DFT results

formula & case & functional & remark & reaction threshold energy from thermochemistry at 0 K [eV] \\
\hline
loss of I⁻ from SnH$_2$I$_2$ on gas-phase electron attachment to leave neutral SnH$_2$I & - & CCSD(T)//ωB97X-D3(BJ) & not checked against measurements & -0.32 \\
gas-phase dissociative electron attachment e⁻ + GeCpCl3 → GeCpCl2 + Cl⁻ & - & B2GP-PLYP-D3(BJ)//ωB97X-D3(BJ) & not checked against measurements & 0.44 \\
dissociative (e,2e) reaction of gas-phase SnF$_4$(NH$_3$) leading to neutral SnF$_3$(NH$_3$) and the F⁺ ion & - & B2GP-PLYP-D3(BJ)//ωB97X-D3(BJ) & not checked against measurements & 22.12 \\
the gas-phase dissociative electron attachment e⁻ + RuCl(OH) → Ru(OH)⁻ + Cl & - & CCSD(T)//ωB97X-D3(BJ) & not checked against measurements; a ground state's spin is unsure & 3.07 \\
the gas-phase ion-pair formation e⁻ + SiMe(NMe2)2 → Si(NMe2)2⁺ + CH3⁻ + e⁻ & - & r²SCAN-D4//ωB97X-D3(BJ) & not checked against measurements & 9.16 \\
the gas-phase dissociative ionization e⁻ + nBuOH → nPr + CH2OH⁺ + 2 e⁻ & parent molecule: 1-butanol & B2GP-PLYP-D3(BJ)//ωB97X-D3(BJ) & this method's mean absolute error is over its lab check's limit & 11.04 \\
gas-phase DEA reaction HfOBr$_2$ + e⁻ → HfOBr⁻ + Br & - & B2GP-PLYP-D3(BJ)//ωB97X-D3(BJ) & not checked against measurements & 2.41 \\
gas-phase ion-pair formation e⁻ + PHEt → PH⁻ + C2H5⁺ + e⁻ & - & CCSD(T)//ωB97X-D3(BJ) & not checked against measurements & 9.83 \\